DFT results

monoclinic Cu3BrF4 [C2/c, #15]; HSE06; magnitude of the largest Cu magnetic moment within atomic spheres: 0.71 μ_B
rhombohedral caesium chlorate [R3m, #160]; r2SCAN; in-plane (ab) electron effective mass: 1.8 m0; electron effective mass along the c axis: 1.3 m0